First-principles data

| crystal | symmetry | case | method | result |
|---|---|---|---|---|
| digallium pentatelluride(100) surface | I4/m, #87 | 7.9 Å film | r2SCAN | mean distance to the nearest neighbour 2.647 Å; distance between the film's outermost nuclei 7.158 Å; shortest distance between two atoms 2.576 Å |
| K6MgO4 | P63mc, #186 | neutral Li interstitial, 44-atom cell, from the pure elements | r2SCAN | formation energy 1.3 eV |